First-principles data

formula, space group, system, method, remark, surface energy [J/m²]
FeCo2(110) surface, C2/m, thickness t = 10.2 Å, r²SCAN, -, 2.75
Sr2ZrO4(010) surface, Pbam, thickness t = 5.1 Å, rigid-ion Morse (force field), -, 1.32
V2AlC, R3m, "(11-20) surface, 5.8 Å film", HSE06, doubtful: it includes the strain energy of another functional's geometry, 2.90
LiMgCl2Br(001) surface, P2_1/m, thickness t = 9.0 Å, HSE06, -, 0.20